DFT results

At the r2SCAN level, hexagonal ZnCu$_6$Si in P$\bar{6}$m2 shows a volume of 11.7 Å³/atom.
At the r²SCAN+rVV10 level, Sb2S2Se in R-3m (-2.25% biaxial strain in the (0001) plane) shows a volume of 24.7 Å³/atom.